First-principles data

* barium strontium copper phosphide BaSr₂Cu₃P₃ (P6̄2m): r2SCAN+rVV10 crystal density 5.15 g/cm³, ΔE vs. competing phases 24 meV per atom, cohesion energy 4.16 eV per atom
* titanium tungsten cobalt silicide TiWCo₂Si₂ (P2₁/m), spin polarisation off: DFT-r2SCAN ΔEf -0.56 eV per atom